Simulation summary

| Formula | Space group | Case | Functional | Remark | Result | measured |
|---|---|---|---|---|---|---|
| Sn4WC5 | P3m1, no. 156 | - | r2SCAN meta-GGA | - | DOS within ~0.2 eV of EF 0.215 states/eV per atom | - |
| Ga3In3P2As4 | P3m1, no. 156 | (11-20) plane strained biaxially by +2.4% | DFT (PBEsol) | - | calculated E_gap 0.00 eV | - |
| HgMn2S2Te | I-4m2, no. 119 | - | DFT (PBEsol) | not the ground state | mean atomic volume 25.2 A^3/atom | - |
| X2-yttrium orthosilicate | C2/c, no. 15 | (001) plane strained biaxially by -1% | DFT (PBEsol) | - | E(ε) − E(0) 2.046 meV/atom; average in-plane stress (σxx + σyy)/2 (tensile > 0) -2.206 GPa | - |
| MnLa2CdO6 | R-3, no. 148 | - | r2SCAN+rVV10 | without LO-TO splitting | highest optical phonon frequency at Γ 686 1/cm | - |
| Ta2SrBa3O9 | P63/m, no. 176 | (0001) plane strained biaxially by +0.8% | r2SCAN meta-GGA | doubtful | reciprocal of the direction-averaged inverse hole effective mass 4.586 mₑ | - |
| Rh5Co | Cmmm | - | DFT (PBEsol) | - | formation enthalpy 0.05 eV atom⁻¹ | - |
| Mo3S2Se4 | Cm, no. 8 | - | GFN1-xTB (tight binding) | - | reciprocal of the direction-averaged inverse hole effective mass 1.514 mₑ | - |
| RbIF6 | R-3m, no. 166 | - | DFT (PBEsol) | - | minimum optical phonon frequency ω_min at the Γ point (imaginary modes negative) -38.37 1/cm; E_onset (α = 10 μm⁻¹) 3.981 eV; optical reflectance for 589 nm light 8.087 %; refractive index at a wavelength of 589 nm 1.795; imaginary refractive index (589 nm) 0.000; refractive index at a wavelength of 193 nm 1.660 | - |
| Li2HgSiS3Se | P1 | - | PET-OMat-S (machine-learned potential) | - | mean atomic volume 22.3 A^3/atom | - |
| SnCo4 | R-3m, no. 166 | - | PBEsol+SOC | - | net spin moment 1.24 μ_B/atom | - |
| palladium monotelluride | P63mc, no. 186 | - | r2SCAN-L | - | calculated E_gap 0.00 eV | PdTe (NiAs type, P63/mmc): band gap = 0 eV (a metal, no gap) |
| SnPb4S3Se2 | I4/mmm, no. 139 | (110) plane strained biaxially by +1.2% | LAK | - | calculated E_gap 0.71 eV | - |
| Au3InSb2 | Cmcm | +1% uniaxial strain along [100] | HSE06 hybrid DFT | - | DOS within ~0.4 eV of EF 0.312 states/eV per atom | - |
| CO | Pnma | - | rev-vdW-DF2 | - | mean atomic volume 20.9 A^3/atom | - |
| BiInHf4 | Cmmm, no. 65 | - | DFT (PBEsol) | - | DOS within ~0.2 eV of EF 0.581 states/eV per atom | - |